Simulation summary

At the LAK level, ordered CGe0.4Si0.6 in R3m, #160 shows a density of states within about 0.2 eV of the Fermi energy of 0.203 states/eV per atom.